Computed values

According to harmonic transition-state theory on RPBE//rev-vdW-DF2, the reaction RuOF4* + Si* → RuOF3* + SiF* on Ru(0001) precovered with 11.8 Si per nm² (1.02 nm² cell) (remark: the surface itself rearranges; an adsorbed state may be short-lived; it may split as it lands; the layer has a lower arrangement that the search missed; the barrier may be too high, as the path starts above the reactants' lowest state; the layer rearranges into a higher form than its reference, and a lower one may exist; only an estimate, as no saddle converged; may be too fast, as any rise to the separated fragments isn't counted) has a log10 of the site-normalized forward rate constant in s⁻¹ at unit coverages, 200 °C of -6.7, a log10 of the site-normalized forward rate constant in s⁻¹ at unit coverages, 300 °C of -3.2 and a log10 of the site-normalized forward rate constant in s⁻¹ at unit coverages, 400 °C of -0.8.
At the HSE06 ΔSCF on r2SCAN+rVV10 geometries level, a surface O atom (bonded to H and Si, and to Ga of the adsorbate; donating an H bond to O; 0.1 Å below the adsorbate-free surface's top heavy atom) beside the adsorbed product of the step O-GaEt2* → O-GaHEt* + CH2=CH2 (earlier: GaEt3 binds at O-H and loses Et as C2H6) on low-cristobalite SiO2 (101) facet terminated by single silanols at 4.9/nm² (at a coverage of 0.61/nm²) (remark: its lab check passed, but had no case like this; the product may have lower forms) shows an O 1s binding energy (referenced to the vacuum level of the adsorbate-free surface, calibrated to one measured line) of 539.34 eV and a binding energy offset of the oxygen 1s photoemission peak from the substrate's own peak of 1.39 eV.
According to PBEsol on HSE06 geometries, a C–Zr defect pair (C(O)–Zr(Hf)) in o-HfO2 (space group Pca21) (charge +1, spin 1/2, on the O site with 4 Hf at a mean 2.18 Å, about C1 symmetry, nucleus: Hf with 6 O at 2.05 to 2.24 Å and 1 C at 2.36 Å, 2.36 Å from the atom with the most spin) (remark: the electron may be partly the host's own; the isotropic part lacks core polarization) has an isotropic component of the ¹⁷⁷Hf hyperfine tensor of 73.1 MHz and a ¹⁷⁷Hf anisotropic hyperfine parameter b (A∥ = a + 2b) of 7.72 MHz.
According to r2SCAN meta-GGA, S diffusion along the coincidence interface of Rh(111) with bcc Ta(110) (6:5 interface supercell, azimuthal rotation 19.5°, misfit strain of -0.4% and -2.4% taken up by Ta) (remark: this method missed its lab check; an idealized interface) has an energy of S in the substitutional position above its ground-state configuration there of 0.00 eV.
At the ωB97M-V/SMD//B3LYP-D4 level, Si-O scission by HF2⁻(aq) in SiF3-OGa(OH)2(H2O) (Ga silicate cluster) (microsolvated by 3 extra waters, 1 mol/L etchant, associative route) (remark: this method missed its lab check; includes the metal's uptake of water; the metal may hold too few waters; forms with a further bridge, which can be much lower, were left out) shows a free energy ΔG of the fourth reaction intermediate referenced to infinitely separated reactants (adduct, 25 °C) of -23.0 kJ mol⁻¹, a Gibbs energy at 25 °C of the fifth transition state, in which the silicon–oxygen bond breaks, measured from the separate reactants of -18.4 kJ mol⁻¹ and a relative Gibbs energy of the post-reaction complex (25 °C, separated reactants as zero) of -21.1 kJ mol⁻¹.
According to harmonic transition-state theory on RPBE//rev-vdW-DF2, the reaction Ru(EtCp)2* → Ru(cyclo[C(CHCH3)CHCHCHCH])(EtCp)* + H* on Al-terminated RuAl(100) precovered with 1.9 CH3CH(CH2)CH3 per nm² (supercell area of 1.61 nm²) (remark: may be too fast, as any rise to the separated fragments isn't counted; the reactant is unbound in this method, so this means little) has a log10 of the rate constant of the forward reaction in s⁻¹ at 200 °C of -2.1, a log10 of the rate constant of the forward reaction in s⁻¹ at 300 °C of 0.4 and a log10 of the rate constant of the forward reaction in s⁻¹ at 400 °C of 2.2.
At the r2SCAN meta-GGA level, an O atom (of a hydroxyl; neighbours Ga at 1.90 Å (which has 4 O), Zn at 2.00 Å (5 O); H at 1.000 Å; 1.0 Å from the defect) at interstitial H (charge +1; as a hydroxyl; nearest metals Ga at 2.2 Å, Ga at 2.4 Å, Zn at 2.5 Å, In at 3.0 Å and In at 3.0 Å) in amorphous indium gallium zinc oxide with an atomic ratio of In:Ga:Zn = 3:2:1 (remark: not checked against measurements; a learned potential made the glass; without the cell's charged background, about 0.2 eV higher per unit of positive charge; with the core hole its sign may differ) shows an initial-state oxygen 1s core-electron binding energy minus its mean value in the film without defects of 0.78 eV and an O 1s binding energy shift in the initial-state approximation, relative to the same atom without the defect of 0.97 eV.
At the r2SCAN meta-GGA level, an extra C atom at an interstitial site in a stack of amorphous HfO2 between TiN(001) electrodes (site: outer electrode plane at interface 1, sheet concentration: 8.6×10¹³/cm²) (remark: one site in one model; not checked against measurements) shows a formation energy at the electrode's Fermi level (against graphite) of 1.90 eV.
According to ωB97M-V/SMD//B3LYP-D4, the second transition state in the aqueous cleavage of the Si-H bond of SiF3-H by water (helped by H3PO4) (3 further explicit waters, etchant at 1 mol/L, associative path; at this point: Si-H breaks and H transfer) has a Wiberg index of the scissile Si–H bond to the leaving group of 0.34, an intrinsic atomic orbital partial charge on the central silicon atom of 1.97 e and a q_IAO(leaving H) of -0.22 e.
According to rev-vdW-DF2, the band of the wag of GeH2 bonded to two Ge (one mode per cell) at the reacting site after the step Ge2H6(g) → Ge2H5* + H* (at the two atoms of one dimer (bare Si and bare Ge)) on clean Si(001)-2×1 (2.4 nm² cell) (remark: not checked against measurements; the product may have lower forms) has an infrared intensity I⊥ (per cell, field perpendicular to the surface plane) of 5.6 km/mol.
According to HSE06 on r2SCAN+rVV10 geometries, h-BN-like ZnO with 8.33% Cd substitution on the cation sublattice, layers constrained to be planar (on a wurtzite-phase (0001) template at +1% epitaxial strain, single quasirandom Zn44Cd4O48 supercell) (remark: this method missed its lab check) has a calculated electronic band gap (counting any defect levels) of 2.62 eV.
At the PBEsol ΔSCF on r2SCAN geometries level, a Mo atom (bonded to 2 O at 2.16 to 2.27 Å and 9 Mo at 2.66 to 3.24 Å; bonded to the added O; in the electrode's outer plane) at interstitial O (1.5 Å outside the electrode's outer plane) in a stack of monoclinic HfO2(010) film contacted on both sides by Mo(110) (remark: atoms' shifts narrowly missed their lab check; one small model of the interface) shows a Mo 3d5/2 BE (vs. EF, calibrated to one measured line) of 228.38 eV, a ΔBE of Mo 3d (reference: mean line inside the electrode, defect absent) of 0.20 eV, an initial-state term of the Mo 3d XPS chemical shift, measured from the mean peak position within the electrode of the model without the defect of 0.34 eV and a final-state contribution to the Mo 3d core-level shift relative to the mean line inside the electrode without the defect of -0.14 eV.
According to r2SCAN+rVV10 with HSE06 band edges, interstitial Ta (Ta(i)) in Ge4SeS3 (space group P-1) (ordered phase of the alloy) (remark: a lower state may be missing; spin-orbit coupling matters here, and is left out; less sure for a partly filled d or f shell; a charge may not be stable) has a (+3/+2) defect level above the top of the valence band of 0.76 eV, a (+3/+2) defect level below the bottom of the conduction band of 0.86 eV, a (+2/+1) defect level above the top of the valence band of 0.78 eV, a (+2/+1) defect level below the bottom of the conduction band of 0.84 eV, a (+1/0) defect level above the top of the valence band of 0.92 eV and a (+1/0) defect level below the bottom of the conduction band of 0.70 eV.
According to LAK on r2SCAN geometries, heavily doped GaAs (F-43m) with 3.12% substitution of As by Sn ([Sn] = 6.9×10²⁰ cm⁻³) (neutral dopants in a periodic supercell, undoped r2SCAN lattice parameters, without SOC) (remark: the same calculation in HSE06 missed its lab check) has an increase in the optical gap ΔEg,opt of 0.178 eV.
At the G₀W₀@r2SCAN + r2SCAN relaxation energies level, a Ta-on-C substitution (Ta(C)) in Si2CN4 (space group Aea2) (remark: spin-orbit coupling matters here, and is left out; less sure for a partly filled d or f shell; the carriers may be the host's own; a charge may not be stable; the host's gap may be too narrow; not converged with the cell's size; not checked against measurements) shows a (−1/−2) defect level above the top of the valence band of 5.18 eV.
According to HISS, an Y-on-Zr substitution (Y(Zr)) in monoclinic ZrO2 (total magnetic moment 1 μB for q = 0 and 0 μB for q = -1) (remark: the same atoms are lower as another defect; such values missed their lab check) has an effective vibrational energy ħΩ of the charge 0 state along the 0/-1 configuration coordinate of 34 meV, an E_rel (q = -1, from the q = 0 geometry) of 1.47 eV, a S (q = -1, from the q = 0 geometry) of 36, an effective vibrational energy ħΩ of the charge -1 state along the 0/-1 configuration coordinate of 37 meV and a PL band width W(0 K) for electron capture by the 0 state of 0.59 eV.
According to binary-encounter-Bethe (BEB) theory on G0W0 levels//ωB97X-D3(BJ), gaseous MgHCl (name: chlorohydridomagnesium) (remark: not checked against measurements) has a total ionization cross section at an incident electron energy of 100 eV of 6.37 Å², a total ionization cross section at an incident electron energy of 200 eV of 4.67 Å², a total ionization cross section at an incident electron energy of 500 eV of 2.57 Å² and a total ionization cross section at an incident electron energy of 1000 eV of 1.52 Å².
At the r2SCAN+rVV10 level, a C atom (in C5H7O2; bonded to 3 H and C; one of 2 alike) of reacted acetylacetone (enol) (split into C5H7O2 (on Zn) and H (on O)) on bare wurtzite ZnO(10-10) (coverage 0.75 per nm²) (remark: other products may be lower) shows a C-H bond length (min) of 1.09 angstrom, a longest C–H bond length of 1.10 angstrom, a C-C bond distance of 1.49 angstrom and a height z (z = 0 at the top heavy atom of the adsorbate-free surface) of 3.0 angstrom.
At the r2SCAN+rVV10 level, perovskite BaTiO3 with 4 Y for Ba and 4 Al for Ti in 8 formula units (one quasi-random cell, stress-free, space group P1) (remark: not checked against measurements) shows an average Al bond length of 1.939 angstrom, a smallest nearest-neighbor distance around Al of 1.897 angstrom, an effective CN of Al atoms of 5.9, a largest Al displacement magnitude u_max from ideal positions of 0.11 angstrom and a largest O displacement magnitude u_max from ideal positions of 0.45 angstrom.
According to DD-r2SCAN, the Ti vacancy (V(Ti)) in antiferrodistortive SrTiO3 (μ_tot(q = -2) = 0 μB, μ_tot(q = -3) = 1 μB, q = -2 in a metastable atomic configuration) (remark: one charge is never the lowest (negative U); one vibration describes it poorly; depends on the cell's size; may include a distortion of the host itself; from an extrapolated curve; such barriers missed their lab check, and real ones can be far lower) has a classical electron-capture energy barrier from the crossing of the configuration-coordinate curves, initial charge -2 of 0.28 eV, an electron capture barrier from Marcus theory (initial charge state -2) of 0.19 eV, a height of the crossing point above the initial-state minimum in the configuration coordinate diagram, hole capture at q = -3 of 0.38 eV and a Marcus barrier for hole capture in charge state -3 of 0.39 eV.
At the B2GP-PLYP-D3(BJ)//ωB97X-D3(BJ) level, the gas-phase dissociative electron attachment e⁻ + CoCp(vtms) → CoCp⁻ + SiMe3(vinyl) (vtms: vinyltrimethylsilane) (remark: not checked against measurements; spin-contaminated; a structure keeps a stray imaginary mode) shows a thermodynamic energy threshold E_thr at 0 K of 0.72 eV.
According to r2SCAN meta-GGA, an O atom (bonded to 1 In and 2 Zn; 2.52 Å from the defect) at an O vacancy with one H 2.0 Å away (charge -1; as H on metal; the missing O was bonded to 1 In and 3 Zn; the metals nearest to the vacant site are In at 1.6 Å, Zn at 1.9 Å, Zn at 2.1 Å, Zn at 2.6 Å and Zn at 3.3 Å) in amorphous ternary oxide containing indium and zinc in a mole ratio of 1 to 1 (remark: such values missed their lab check; a learned potential made the glass; it may ionize in a larger cell; metals trap two of the electrons, and in HSE06 such forms are almost never as stable as charge +1) has a C_Q(¹⁷O) of 4.57 MHz and an asymmetry ηQ of the quadrupole coupling tensor of 0.87.
At the optB86b-vdW on r2SCAN geometries level, In on Mo's site in MoN (space group Pnma) (rich limits set by the pure elements or spontaneous vacancies, ignoring other compounds) (remark: not checked against measurements; the perfect host can distort, which makes this less sure) shows a defect formation energy of dissolved In, Mo-rich chemical potentials, bulk In reference of 3.43 eV and a defect formation energy of dissolved In, N-rich chemical potentials, bulk In reference of 2.35 eV.
According to harmonic transition-state theory on optB88-vdW//rev-vdW-DF2, the reaction CoCl2* → CoCl* + Cl* on Si-terminated CoSi2(111) precovered with 3.6 N(CH3)2 per nm² (1.12 nm² cell) (remark: the same calculation in rev-vdW-DF2 missed its lab check on clean surfaces' barriers; the layer rearranges into a higher form than its reference, and a lower one may exist) has a log10 of the rate constant of the forward reaction in s⁻¹ at 200 °C of 9.1, a log10 of the rate constant of the forward reaction in s⁻¹ at 300 °C of 9.8, a log10 of the rate constant of the forward reaction in s⁻¹ at 400 °C of 10.3, a log10 of the reverse rate coefficient in s⁻¹ per surface site at 300 °C, for unit coverages of the reacting species of 3.7 and a log10 of the reactive uptake coefficient at 300 °C, excluding site blocking by the layer of 0.0.
According to r2SCAN+rVV10, a SnS-type SnGeSeTe monolayer with Ge and Se on top and Sn and Te on the bottom (polar initial guess, then relaxed) (remark: not checked against measurements; another form is lower than the polar one) has a lattice parameter in the armchair direction of 4.794 angstrom, a lattice constant along the zigzag (ZZ) axis of 4.116 angstrom, a distance between the top and bottom atomic planes of 2.71 angstrom, a polar shift of the metal sublattice along the armchair direction of 0.508 angstrom, an in-plane component of the 2D polarization of 394 pC/m and an electrostatic potential offset of the upper vacuum from the lower vacuum of -0.367 V.
At the DFT (PBEsol) level, the 8-formula-unit CaTiO3 perovskite supercell with 1 Na substituted for Ca and 1 Ta for Ti (single quasirandom supercell with P1 symmetry at zero stress, pseudocubic axes a, b, c from shortest to longest) (remark: not checked against measurements; the perovskite cell's tilts and polarity may come from its cation order; includes local shifts around the defects) shows an average polar shift of Ti in the a direction of 0.018 angstrom, an average Ti polar off-centering along b of 0.016 angstrom and a mean Ti polar displacement along the c axis of 0.076 angstrom.
According to r2SCAN meta-GGA, interstitial Cl (Cl(i)) in Hf (space group P63/mmc) (energetically preferred site, Cl with 6 neighboring Hf, referenced to Cl2 gas) (remark: not checked against measurements) has a heat of solution without zero-point correction of -0.78 eV and a solution energy E_sol including zero-point energy of -0.74 eV.
According to PW6B95-D3(BJ)//ωB97X-D3(BJ), an intermediate of the gas-phase insertion ZrF4 + SiF2 → Zr(SiF3)F3 (singlet, with both the old and the new bonds) (remark: not checked against measurements) has a relative enthalpy ΔH at 298 K (isolated reactants taken as zero) of -82.0 kJ mol⁻¹.
According to HSE06 on r2SCAN geometries, an O atom (bonded to 1 Ga and 3 Zn; 2.73 Å from the defect) at an O vacancy holding two H (charge 0; as two H on metals; the missing O was bonded to 1 Ga and 3 Zn; nearest metals Zn at 2.0 Å, Ga at 2.2 Å, Zn at 2.3 Å, Zn at 2.3 Å and Ga at 3.3 Å) in amorphous ternary oxide containing gallium and zinc in a mole ratio of 1 to 2 (remark: such values missed their lab check; a learned potential made the glass) has a C_Q(¹⁷O) of 2.53 MHz.
At the G0W0@ωB97X-D3(BJ)//ωB97X-D3(BJ) level, gaseous TaF4(NHtBu) (name: (tert-butylamido)tetrafluorotantalum) (remark: not checked against measurements) shows an IE of occupied level 25, numbered from the top with degenerate levels merged of 28.1 eV, an IE of occupied level 26, numbered from the top with degenerate levels merged of 35.8 eV and an IE of occupied level 27, numbered from the top with degenerate levels merged of 36.5 eV.
According to TASK, V_Ga near the interface of SiO2 on polar Al0.25Ga0.75N surfaces (in Al0.25Ga0.75N, 1.2 Å from interface 2 (Al0.25Ga0.75N (000-1), N face, against SiO2), 4 N neighbours) (remark: one site in one model; the defect moves or rebonds away from this site; includes a wider rearrangement of the stack; not converged with the cell's size; the same calculation in HSE06 missed its lab check) has a thermodynamic charge transition level ε(+3/+2) referenced to the Al0.25Ga0.75N valence band maximum of 0.81 eV and a thermodynamic charge transition level ε(+1/-2) referenced to the Al0.25Ga0.75N valence band maximum of 1.37 eV.
At the rev-vdW-DF2 level, SiH3Cl(ads) → SiH2Cl(ads) + H(ads) on Mo3Si(110) (Si termination, O precoverage 17.0 nm⁻²) (supercell area of 1.35 nm²) (remark: this method missed its lab check on clean surfaces' barriers; the layer has a lower arrangement that the search missed; the surface itself rearranges; counts from the reactant's rearranged layer; the top may be too high, as its layer is in a higher form than the reactant's; the search may have missed a lower arrangement of the layer; may include a further rebuilding of the surface; only an estimate, as no saddle converged; it binds differently on the clean surface) shows a difference in gas-referenced transition-state energy between the covered and clean surfaces (covered − clean) of 5.34 eV.